DFT results

* RuCoNi2Al4 (P4/mmm), neutral Al-on-Co antisite (AlCo), 32-atom supercell, elemental reference states: SevenNet-l3i5 (machine-learned potential) defect formation energy 1.77 eV
* CrMn5Fe2 (I4/mmm), neutral vacancy on the Cr sublattice (VCr), 32-atom supercell, elemental reference states: r2SCAN+rVV10 (remark: doubtful: it includes the strain energy of another functional's geometry) defect formation energy 2.06 eV
* Pt7Sn (Fm-3m), neutral vacancy on the Pt sublattice (VPt) (next to 12 Pt), 32-atom supercell, Pt-rich conditions: SevenNet-0 (machine-learned potential) defect formation energy 0.80 eV
* W3Ag (Pm-3m), neutral Ag-on-W antisite (AgW), 32-atom supercell, W-rich conditions: OFR2 (remark: doubtful: it includes the strain energy of another functional's geometry) defect formation energy -1.27 eV
* Hf3B2Bi (P63/mmc), neutral Bi vacancy, 36-atom cell, from the pure elements: HSE06 (remark: doubtful: it includes the strain energy of another functional's geometry) defect formation energy 1.97 eV
* Sr3Ga3N5 (P-1), neutral vacancy on the Ga sublattice (VGa) (site 1 of 3), 44-atom supercell, elemental reference states: PET-OMat-S (machine-learned potential) defect formation energy 4.79 eV
* Ta5NbN3 (R3), neutral vacancy on the Nb sublattice (VNb), 36-atom supercell, elemental reference states: HSE06 (remark: doubtful: it includes the strain energy of another functional's geometry) defect formation energy 2.31 eV
* WMnFe4 (F-43m), neutral vacancy on the Fe sublattice (VFe), 24-atom supercell, elemental reference states: SevenNet-0 (machine-learned potential) defect formation energy 0.75 eV
* Y2Ru3RhSi4 (P-4m2), neutral native Si interstitial (Si_i), 30-atom supercell, elemental reference states: r2SCAN+SOC (remark: doubtful: it includes the strain energy of another functional's geometry) defect formation energy 2.76 eV
* Bi2Sb2Se3Te3, neutral Sb-on-Te antisite (SbTe) (3-fold site) in a sheet, 20-atom supercell, elemental reference states: PBEsol (remark: doubtful) defect formation energy 1.16 eV
* La5Pb3S (P63/mcm), neutral native S interstitial (S_i), 36-atom supercell, elemental reference states: vdW-DF3-opt2 (remark: doubtful: it includes the strain energy of another functional's geometry) defect formation energy -2.40 eV
* MgPbSn2Te4 (P2/m), neutral vacancy on the Te sublattice (VTe) (next to 1 Mg, 2 Pb and 3 Sn), 32-atom supercell, elemental reference states: PBEsol defect formation energy 2.06 eV
* Co3Cu2 (Cm), neutral Co vacancy (site 5 of 6), 30-atom cell, Cu-rich: PET-OMat-S (machine-learned potential) defect formation energy 1.37 eV
* Ag7Sn (Fm-3m), neutral Ag-on-Sn antisite (AgSn), 32-atom supercell, Ag-rich conditions: HSE06 (remark: doubtful: it includes the strain energy of another functional's geometry) defect formation energy -0.01 eV
* RuNiAl12 (Amm2), neutral vacancy on the Al sublattice (VAl) (next to 10 Al and 1 Ni), 42-atom supercell, elemental reference states: r2SCAN+SOC (remark: doubtful: it includes the strain energy of another functional's geometry) defect formation energy -0.21 eV
* YZnSbO (P4/nmm), neutral vacancy on the Sb sublattice (VSb), 32-atom supercell, elemental reference states: PBEsol defect formation energy 1.15 eV